Computed values

PBE run on Bi3IrBr2 [Cmcm] finished: magnetization M = 0.00 μB/atom
r²SCAN run on ThOF2 [Pnma] finished: magnetization M = 0.00 μB/atom
PBE+U run on RbCoO2 [Pca21] finished: crystal density = 4.19 g/cm³; vs measured: RbCoO2 (orthorhombic, Pbca): density = 4.46 g/cm³ (powder, directly measured, not X-ray density)
r2SCAN+U run on Li5Fe3Si2O10 [P-1] finished: maximum on-site magnetic moment = 3.88 μ_B, μ_0M = 0.00 T, magnetic energy difference ΔE = E_other − E_FM (lowest-energy other order) = -58.7 meV per magnetic atom
r²SCAN run on LiCuAuSi [F-43m] finished: crystal density = 9.21 g/cm³, ΔE vs. competing phases = 93 meV per atom, cohesive energy of the solid = 3.62 eV atom⁻¹, DOS at E_F = 0.22 per eV per atom
PBE+U run on NiVO4 [Cmcm], element: Li finished: avg. E_bind of interstitial Li = 4.66 eV atom⁻¹, average open-circuit voltage (OCV) for Li insertion = 4.66 V, volume expansion upon Li insertion = 5.2 %, inserted Li per f.u. = 1
G0W0 from HSE06 run on KBiClF6 [Cm], start: HSE06 finished: min. E_g^dir (G0W0, HSE06 start) = 6.08 eV, excess of the smallest direct quasiparticle bandgap over the fundamental one in one-shot GW from HSE06 = 0.00 eV
r²SCAN run on KBaLu3O6 [C2] finished: crystal density = 7.27 g/cm³, ΔE vs. competing phases = 55 meV per atom, cohesive energy of the solid = 6.31 eV atom⁻¹
PBE0 run on SrCa2WO6 [Pc] finished: calculated direct band gap = 5.66 eV, calculated band gap including spin-orbit coupling = 5.49 eV, crystal density = 5.57 g/cm³
PBE run on Sm2MgPdO6 [P21/c] finished: crystal density = 7.22 g/cm³, ΔE vs. competing phases = -39 meV per atom
r2SCAN+rVV10 run on Ca2AsCl [R-3m] finished: formation energy per atom = -1.95 eV atom⁻¹
PBE run on In3TaS4 [I-43m] finished: crystal density = 4.73 g/cm³, ΔE vs. competing phases = 124 meV per atom, cohesive energy of the solid = 4.00 eV atom⁻¹
r2SCAN+U fit to orders run on CrF3 [R-3c], transition: Néel finished: Néel temperature in the mean-field approximation from a fit to the energies of magnetic configurations = 31 K, Weiss temperature θ from a fit to spin-configuration energies = -24 K, magnon bandwidth W from a fit to the energies of magnetic configurations = 6 meV, spin-wave velocity v_sw from exchange constants fitted to different magnetic orders = 1.8 km s⁻¹; vs measured: Curie-Weiss temperature = -124 K
r²SCAN run on CaAg2 [P6/mmm] finished: magnetization M = 0.00 μB/atom
r2SCAN+U run on Ba12Cr10B2O31 [C2] finished: formation energy per atom = -2.71 eV atom⁻¹
r²SCAN run on Gd2HfOs6 [R-3m] finished: formation energy per atom = -0.29 eV atom⁻¹
HSE06 run on TlOF [Pmn21] finished: magnetization M = 0.00 μB/atom
r2SCAN+U run on Fe2GaMoO6 [Pna21] finished: maximum on-site magnetic moment = 3.85 μ_B, μ_0M = 0.00 T, magnetic energy difference ΔE = E_other − E_FM (lowest-energy other order) = -201 meV per magnetic atom
r²SCAN run on UPdAs [P63/mmc] finished: crystal density = 11.12 g/cm³, ΔE vs. competing phases = 5 meV per atom, cohesive energy of the solid = 5.05 eV atom⁻¹, DOS at E_F = 0.50 per eV per atom
r2SCAN+D4 run on (Cl2O)(Cl2)2·H2O [P21] finished: crystal density = 1.99 g/cm³, ΔE vs. competing phases = 112 meV per atom
r²SCAN run on La2CuRhO6 [P21/c] finished: calculated band gap = 0.00 eV
PBEsol run on LiAc2TaO6 [P21/c] finished: crystal density = 9.27 g/cm³
r²SCAN run on HgB2S4 [I-4] finished: magnetization M = 0.00 μB/atom
r²SCAN run on MnTcF6 [R-3] finished: magnetization M = 0.25 μB/atom
r2SCAN+U run on Mn3F8 [P-1] finished: formation energy per atom = -2.79 eV atom⁻¹
r²SCAN run on RbCuHgF6 [Imma] finished: formation energy per atom = -2.02 eV atom⁻¹
r2SCAN+U run on CrTiO3 [Pnma] finished: crystal density = 4.99 g/cm³, ΔE vs. competing phases = 80 meV per atom
r²SCAN run on RbMnFeS3 [C2221] finished: calculated direct band gap = 0.83 eV
r²SCAN run on Rb3NiO3 [Imm2] finished: formation energy per atom = -1.25 eV atom⁻¹
r2SCAN+rVV10 run on CsNaS3 [Cmc21] finished: atomic volume = 29.8 Å3/atom
r2SCAN+rVV10 run on Tl4TeO5 [P21] finished: atomic volume = 18.1 Å3/atom
r²SCAN run on LaGaGe [P3m1] finished: calculated band gap = 0.00 eV